hexagonal Ru (ruthenium metal) (P6_3/mmc, No. 194), interstitial-substitutional C-S pair (S on the Ru site), pair at 3.68 Å in a cell of 96 lattice sites, no bridging host atoms, 6 Ru in the first shell of C by r2SCAN -> change in the relaxation volume on pairing 0.4 Å³, largest displacement of a host atom 0.13 Å, Bader charge of C -0.85 e, shortest C-Ru distance 1.98 Å, Bader charge of S -0.52 e, shortest S-Ru distance 2.30 Å